DFT results

Compound, System, Theory, Remark, Result
clean (110) facet of W, "inhibitor layer of pentanenitrile (bound by BuCN → C5H8N* + ½ H2), slab cell with a surface area of 1.48 nm²", RPBE//r2SCAN+rVV10, r2SCAN+rVV10 missed its lab check on layers' densities and losses, saturation coverage (until sites run out or further molecules gain over 2.0 eV less than the first) 2.7 molecules per nm²
amorphous SiO2 with 4.1 OH per nm², "C atom (in C8H11O2Si; bonded to 2 C and Si) of the adsorbed product of the step O-H* + SiPh(OMe)3 → O-SiPh(OMe)2* + MeOH, coverage 0.69 per nm²", HSE06 ΔSCF on r2SCAN+rVV10 geometries, "its lab check passed, but had no case like this; one small patch, and a learned potential made the glass; the surface is metastable, as it has a lower form; the product may have lower forms", "core-level C 1s binding energy (from the vacuum level of the adsorbate-free surface, calibrated to one measured line) 289.63 eV"
hydrogen interstitial (H_i) in amorphous In2O3, "H attached to In (1.75 Å) and a second In (2.23 Å), 2.38 Å from the closest O, charge state q = -1", r2SCAN, a learned potential made the glass; this method's wavenumbers just missed their lab check, highest harmonic wavenumber of H 1726 cm-1; Bader charge of H -0.42 e
ZnO, "(H_i–H_i) defect complex, charge 0, atom: Zn with 4 O at 1.94 to 2.02 Å, 2.0 Å from the defect", PBEsol ΔSCF on r2SCAN geometries, "such values missed their lab check, which had only other elements", core-level Zn 2p binding-energy shift (relative to the perfect crystal) 0.14 eV